Computed values

(031)-oriented Bi2O2S surface (space group No. 58)
functional: r2SCAN meta-GGA
γ_surf: 0.51 J m-2

MgFeCr4O8 (space group No. 216)
functional: r²SCAN+U
ρ: 4.71 g/cm³
energy relative to competing phases: 2 meV atom⁻¹